DFT results

TlPaBr6 (C2/m) by r2SCAN+rVV10 -> bromine 4p occupation number per atom 5.2, mean energy of the filled bromine 4p states measured from the valence band edge -1.35 eV
CuIn2Ti (P4/mmm) by r²SCAN -> indium 5p occupation number per atom 2.4, centre of gravity of the occupied In 5p states with respect to the Fermi energy -3.43 eV
In4LaNi (Pmma) by r²SCAN -> lanthanum 5d occupation number per atom 2.2, centre of gravity of the occupied La 5d states with respect to the Fermi energy -2.32 eV, lanthanum 4f occupation number per atom 0.2, centre of gravity of the occupied La 4f states with respect to the Fermi energy -1.40 eV, nickel 3d occupation number per atom 8.9, centre of gravity of the occupied Ni 3d states with respect to the Fermi energy -2.07 eV
BaBi2Sb (C2/m) by r2SCAN+rVV10 -> barium 5p occupation number per atom 6.0, centre of gravity of the occupied Ba 5p states with respect to the Fermi energy -14.01 eV, bismuth 6s occupation number per atom 1.9, centre of gravity of the occupied Bi 6s states with respect to the Fermi energy -10.89 eV, bismuth 6p occupation number per atom 3.4, centre of gravity of the occupied Bi 6p states with respect to the Fermi energy -2.55 eV